Calculated properties

The (100) surface of Ti2Pd2In (P4/mbm) (14.7 Å film) was studied in HISS (remark: doubtful: it includes the strain energy of another functional's geometry), where its surface energy σ equals 1.91 J m⁻². Within rev-vdW-DF2, Pb incorporated on the Sb sublattice in a sheet of CoSb2O3Br2 (x_Pb = 25%) (remark: not the ground state; doubtful) is found to have an E_vac − E_F of 5.72 eV. Within GW (G₀W₀@PBE), CsRbIn2Br4 (C2) is found to have a calculated bandgap of 3.72 eV. The (100) surface of Hf2Zr3Rh3 (Immm) (8.5 Å film) was studied in HSE, where its average DOS within approximately ±0.2 eV of the Fermi level equals 0.481 states/eV per atom. Within r2SCAN+D3(BJ)-ATM, a neutral Ge vacancy (9-fold site) in Ti5Ge3 (Fmmm) (supercell of 32 atoms) is found to have an average DOS within approximately ±0.4 eV of the Fermi level of 1.028 states/eV per atom. Within r²SCAN, Pt4Zn3Ga(100) (I4/mmm) (d_slab = 8.0 Å) is found to have an average DOS within approximately ±0.2 eV of the Fermi level of 0.299 states/eV per atom. Ba4P2O(110) (Cmce) (d_slab = 6.5 Å) was studied in HSE, where its VBM depth below vacuum equals 2.76 eV. A (101)-cut slab of LaRu2Sb2 (about 8 Å thick, orientation given in the ordered crystal's axes, with bismuth in place of the outermost antimony) was studied in GGA-PBEsol, where its E_vac − E_F equals 4.33 eV. Within GGA-PBEsol, FeCo4(0001) (R-3m) (d_slab = 12.0 Å) is found to have a surface energy σ of 2.90 J m⁻². Within r²SCAN, WInO4 (I41/a) is found to have an average DOS within approximately ±0.4 eV of the Fermi level of 0.386 states/eV per atom. MoB (P21/m) was studied in OFR2, where its calculated bandgap equals 0.00 eV. Experimentally, MoB (phase not stated) has a band gap of 0 eV (a metal, no gap). Within HSE, Pb4Se3Te (Imm2) is found to have a calculated largest spacing between adjacent energy levels near the Fermi level of 0.493 eV and a calculated energy gap between occupied and unoccupied states of 0.493 eV. Cm3CdO4 (Pm-3m) was studied in WC (remark: not the ground state; doubtful), where its average DOS within approximately ±0.4 eV of the Fermi level equals 0.802 states/eV per atom and its electron spin polarization in an energy window around E_F equals -67.19 %. Within SevenNet-0+D3(BJ) (machine-learned potential), Zn substituting for Ag (site 2 of 2) in Ag3NbSe2Te2 (Cmm2) (1 in 12) is found to have a substitution energy E_sub of -0.95 eV. Within HSE06+D3(BJ), a two-dimensional structure of TiSn4S9Se (Cm) (number of layers: 2) is found to have a conduction band minimum below the vacuum level of 5.56 eV. Within HSE, a neutral Se self-interstitial in Cd5Zn3Se2Te6 (R3m) (supercell of 48 atoms) is found to have a calculated largest spacing between adjacent energy levels near the Fermi level of 1.185 eV and a calculated energy gap between occupied and unoccupied states of 1.185 eV. Within r²SCAN, Ge incorporated on the In sublattice (site 2 of 2) in InBP2 (R3m) (on 1 of 8 sublattice sites) is found to have an average DOS within approximately ±0.4 eV of the Fermi level of 0.136 states/eV per atom. WMoS3Se (P-1) was studied in HSE06+D3(BJ), where its calculated largest spacing between adjacent energy levels near the Fermi level equals 1.159 eV and its calculated energy gap between occupied and unoccupied states equals 1.159 eV. Within r²SCAN, Pb incorporated on the Ge sublattice (site 2 of 2) in Ag4CdGe2S7 (Cc) (on 1 of 4 sublattice sites) is found to have an a-axis length of 17.75 Å, a unit-cell edge length b of 6.928 Å, a c lattice constant of 10.63 Å, a mean dopant–neighbour distance over the 4 closest atoms of 2.534 Å and an atomic volume change ΔΩ/Ω_0 of 2.805 %. Within PET-OMat-S (machine-learned potential), WPt5Zn4 (P4/mmm) is found to have a minimum optical phonon frequency ω_min at the Γ point (imaginary modes negative) of 34.48 1/cm. V4W3Mn(110) (P4/mmm) (d_slab = 4.2 Å) was studied in r²SCAN, where its average DOS within approximately ±0.2 eV of the Fermi level equals 1.396 states/eV per atom. Rh incorporated on the Ir sublattice in Rb3IrO4 (I4/mmm) (on 1 of 4 sublattice sites) was studied in r²SCAN, where its substitution energy E_sub equals 1.34 eV. Pd2Ga2Al(11-20) (P-3m1) (d_slab = 8.4 Å) was studied in HSE (remark: doubtful: it includes the strain energy of another functional's geometry), where its surface energy σ equals 1.25 J m⁻². Ir5Pd (P4/mmm) was studied in GGA-PBEsol, where its cell volume per atom equals 14.2 Å³/atom.